Calculated properties

Na<sub>2</sub>AgTlF<sub>6</sub> (R3, No. 146), point defect Tl<sub>Na</sub> (q = 0) (site 2 of 2), 30-site supercell, all Δμ = 0 relative to the elemental phases by vdW-DF3-opt2 → formation energy 2.18 eV
Mo<sub>2</sub>Ir<sub>3</sub>Rh<sub>3</sub> (P-6m2, No. 187), point defect N<sub>i</sub> (q = 0), 24-site supercell, all Δμ = 0 relative to the elemental phases by hybrid DFT (HSE06) (remark: doubtful: it includes the strain energy of another functional's geometry) → formation energy 2.18 eV